DFT results

N_O in amorphous In-Ga-Zn-O (In:Ga:Zn = 1:1:2), first shell of the O site before the defect is introduced: Ga at 1.88 Å, Zn at 2.02, 2.07 and 2.08 Å by DD-PBE0 (remark: a learned potential made the glass; not checked against measurements, and a related check on crystals missed; one site in one model; may include the glass's own relaxation; includes a lasting rearrangement of the glass) → (+1/-1) thermodynamic transition level below the conduction band edge 2.01 eV, (+1/-1) thermodynamic transition level above the valence band edge 1.56 eV
wurtzite BeO (P63mc), interstitial Mg by HSE06 hybrid DFT (remark: the guest may have taken a host atom's site; this charge state isn't settled) → shortest Mg–O separation, defect charge -1 1.90 angstrom, shortest Mg–O separation, defect charge -2 1.89 angstrom
gaseous [(AlMe2(OiPr))2]⁺, doublet, cation of: isopropoxodimethylaluminium dimer by ωB97X-D3(BJ) → energy of zero-point vibrations 9.337 eV
dissociative electron attachment to gas-phase AlOCl yielding Cl⁻ and AlO by PBE0-D3(BJ)//ωB97X-D3(BJ) (remark: not checked against measurements) → thermochemical onset at 0 K 0.74 eV
amorphous SiO₂ surface with 4.1 OH groups per nm², band of the bend of SiH bonded to two Cl and O (mixed with the skeletal bend at SiH bonded to two Cl and O; the higher in wavenumber of 2 such; one mode per cell) at the reacting site before the step O-SiHCl2* + H2O → O-SiHCl(OH)* + HCl (earlier: SiHCl3 binds at O-H and loses Cl as HCl), 1.5 nm² supercell by DFT (PBEsol) (remark: such values missed their lab check in r2SCAN+rVV10; one small patch, and a learned potential made the glass) → harmonic vibrational frequency 806 cm⁻¹
the gas-phase dissociative ionization e⁻ + PdCp(OH) → Pd(OH)⁺ + Cp + 2 e⁻ by r²SCAN-D4//ωB97X-D3(BJ) (remark: not checked against measurements; a ground state's spin is unsure) → thermochemical onset at 0 K 11.32 eV
Nb on W's site beside N on Se's site in free-standing monolayer 2H-WSe2 by HSE06 hybrid DFT (remark: not checked against measurements) → formation energy when neutral (from bcc Nb, N2 gas, bcc W and solid Se) 0.45 eV
thermal ALD of Ru on Ru(0001) from Ru(dmpd)2, then O2, then CH3OH, doses: 10 Pa for 2 s then 100 Pa for 10 s then 100 Pa for 10 s, with 5 s purges, dmpd: 2,4-dimethylpentadienyl by a mean-field microkinetic model on optB88-vdW//rev-vdW-DF2 (worse than guessing on published processes) (remark: this model missed its lab check; the model has no sink for the precursor's carbon, so any that stays limits growth; no growth of Ru; that may be false, as this functional puts deposition too far uphill) → net Ru growth per cycle at 200 °C 0.022 atoms/nm²
fcc Rh Σ9 (114)[11̄0] symmetrical tilt grain boundary with Si impurity, solute replacing Rh at the GB plane, 1.23 nm² of boundary per solute atom by r2SCAN meta-GGA (remark: this method missed its lab check) → impurity segregation energy with respect to the substitutional position in bulk Rh (negative = attractive) -0.27 eV
GaN, antisite nitrogen on the gallium sublattice, charge +3, spin 1/2, about Cs symmetry, nucleus: N with 3 Ga at 1.92 to 1.95 Å, with the most spin by DD-PBE0 on HSE06 geometries → ¹⁴N isotropic hyperfine coupling constant 29.0 MHz, nitrogen-14 anisotropic hyperfine parameter (A∥ − a)/2 38.4 MHz, ¹⁴N nuclear quadrupole coupling constant 4.42 MHz, integrated spin magnetization in the atom's Voronoi volume 0.844 electrons
gas-phase dissociative ionization e⁻ + ZnMe(NCO) → ZnMe + NCO⁺ + 2 e⁻ by B2GP-PLYP-D3(BJ)//ωB97X-D3(BJ) (remark: not checked against measurements) → thermochemical onset at 0 K 16.42 eV
GaAs, hydrogen in an interstitial position adjacent to the arsenic vacancy, charge +1, spin 1/2, about Cs symmetry, nucleus: Ga with 4 As at 2.45 to 2.46 Å, 4.08 Å from the atom with the most spin by PBEsol on HSE06 geometries (remark: this charge is never the stable one; the isotropic part lacks core polarization) → ⁶⁹Ga isotropic hyperfine coupling 87.7 MHz, dipolar hyperfine coupling T(⁶⁹Ga) (A∥ = A_iso + 2T) 5.55 MHz